First-principles data

formula & space group & functional & result \\
\hline
Sc$_3$Zr$_3$PdTe$_2$ & P$\bar{6}$2m, no. 189 & r2SCAN & Sc 3d partial density of states at the Fermi level per eV per Sc atom 0.79; Zr 4d partial density of states at the Fermi level per eV per Zr atom 0.99; Pd 4d partial density of states at the Fermi level per eV per Pd atom 0.15; Te 5s partial density of states at the Fermi level per eV per Te atom 0.004; Te 5p partial density of states at the Fermi level per eV per Te atom 0.068 \\
K$_2$SrU$_2$O$_7$ & I4/mmm, no. 139 & r2SCAN+U shifted to the HSE06 gap & direct absorption edge (α = 1 μm⁻¹) 5.17 eV; calculated E$_{onset}$ − E$_g$ 1.40 eV; direct absorption edge (α = 10 μm⁻¹) 5.56 eV; direct absorption coefficient at 589 nm 0.00 per μm; ideal solar conversion efficiency of a 0.5 micron thick PV cell without phonon-assisted absorption 0.1 % \\
La$_3$Cu$_2$ & I4/mmm, no. 139 & r2SCAN & bulk modulus K 41 GPa \\
La$_4$HfN$_5$ & I4, no. 79 & r2SCAN & 5d-projected electron count per La site in the occupied bands 1.5; centre of gravity of the occupied La 5d states with respect to the Fermi energy -2.94 eV; 4f-projected electron count per La site in the occupied bands 0.2; centre of gravity of the occupied La 4f states with respect to the Fermi energy -2.53 eV; 5d-projected electron count per Hf site in the occupied bands 2.0; centre of gravity of the occupied Hf 5d states with respect to the Fermi energy -3.36 eV \\
KSrPS$_4$ & Pnma, no. 62 & r2SCAN+rVV10 shifted to the HSE06 gap & a-axis refractive index at 589 nm 2.09; RI at 589 nm (along b) 2.10; RI at 589 nm (along c) 2.11 \\
Ra$_2$MnThO$_6$ & Fm$\bar{3}$m, no. 225 & r2SCAN+U shifted to the HSE06 gap & refractive index n (λ → ∞) 2.22; electronic contribution to the dielectric constant 4.92; index of refraction at 589 nm 2.31; Abbe number (ν$_d$) 17; direct absorption edge (α = 1 μm⁻¹) 3.84 eV; calculated E$_{onset}$ − E$_g$ 0.08 eV \\
YZr$_2$Ga$_6$ & P6/mmm, no. 191 & r2SCAN & nearest-neighbour Ga–Ga distance 2.34 angstrom; d$_{NN}$(Zr–Ga) 3.04 angstrom; d$_{NN}$(Y–Ga) 3.06 angstrom \\
CaYAuTe$_3$ & P2$_1$/m, no. 11 & r2SCAN+rVV10 & pressure coefficient of the band gap dE_g/dP -51.5 meV/GPa; calculated band gap volume deformation potential 2.18 eV; calculated slope of the minimum direct gap vs. ln(V/V$_0$) 2.68 eV; bulk modulus B 42.2 GPa \\
Cs5V2S6 & C2/c & r2SCAN+rVV10 & d$_{NN}$(V–S) 2.20 angstrom; d$_{NN}$(Cs–S) 3.36 angstrom \\
Sc$_2$CuGa$_2$ & P4/mbm, no. 127 & r2SCAN & 3d-projected electron count per Sc site in the occupied bands 1.8; centre of gravity of the occupied Sc 3d states with respect to the Fermi energy -1.43 eV; 3d-projected electron count per Cu site in the occupied bands 9.7; centre of gravity of the occupied Cu 3d states with respect to the Fermi energy -3.10 eV; 4s-projected electron count per Ga site in the occupied bands 1.2; centre of gravity of the occupied Ga 4s states with respect to the Fermi energy -6.50 eV \\
Ca$_2$Eu$_2$P$_2$O & I4/mmm, no. 139 & r2SCAN & local magnetic moment on Eu 6.77 μ_B; local magnetic moment on P -0.08 μ_B \\
Ti$_5$P$_2$Te$_4$ & R$\bar{3}$m, no. 166 & r2SCAN+rVV10 & ε″ (interband, 3 eV) 13; ε″ (interband, 5 eV) 8.9 \\
Sr$_2$In$_5$Ga$_3$ & P$\bar{4}$m2, no. 115 & r2SCAN & enthalpy of formation -0.41 eV atom⁻¹ \\
CaY$_4$S$_4$ & C2/m, no. 12 & r2SCAN & width of the hyperbolic region 0.00 eV; ⟨ε$_2$^inter⟩ (800–2500 nm) 25 \\
Mg2MoPd9 & P4/mmm & r2SCAN & reflectance at 450 nm 62 %; reflectance at 550 nm 62 %; reflectance at 633 nm 65 %; reflectance at 650 nm 66 % \\
C$_{11}$H$_{17}$NO$_5$ & P2$_1$, no. 4 & r2SCAN+rVV10 shifted to the HSE06 gap & index of refraction at 40° to the a-axis for a wavelength of 589 nm 1.55; n(589 nm) at 26° from c 1.58; RI at 589 nm (along b) 1.59 \\
RhZn3 & Pm-3m & r2SCAN & mean Bader effective charge Q$_B$ of Rh -0.67 e; mean Bader effective charge Q$_B$ of Zn 0.22 e \\
Sr4Zr3O10 & Pbca & r2SCAN shifted to the HSE06 gap & refractive index n (λ → ∞) 1.95; electronic contribution to the dielectric constant 3.79; index of refraction at 589 nm 1.98; long-wavelength refractive-index anisotropy 0.016; birefringence at 589 nm 0.017; Abbe number (ν$_d$) 38 \\
B2 Ir3 Zn1 & No. 51 & r2SCAN & real part of the dielectric function at 633 nm 5.1; ε$_2$ at 633 nm 13 \\
Y2Cu4AuGa3 & P-4m2 & r2SCAN & density of states at the Fermi energy 0.54 per eV per atom \\
La$_2$Ni$_4$AgSb$_3$ & P$\bar{4}$m2, no. 115 & r2SCAN & reflectance at 450 nm 41 %; reflectance at 550 nm 46 %; reflectance at 633 nm 47 %; reflectance at 650 nm 48 % \\
MgZnGeO$_4$ & P4$_1$22, no. 91 & r2SCAN & calculated E$_{gap}$ 2.93 eV \\
Pt4AgB & C2/c & r2SCAN & volume-specific absorption cross-section σ$_{abs}$/V of a small sphere in H₂O (400–700 nm) 20 μm²/μm³; volume-specific absorption cross-section σ$_{abs}$/V of a small sphere in H₂O (700–1350 nm) 4.4 μm²/μm³ \\
Ge3(BF4)F5 & P21/c & r2SCAN+rVV10 & d$_{NN}$(B–F) 1.38 angstrom; d$_{NN}$(Ge–F) 1.85 angstrom \\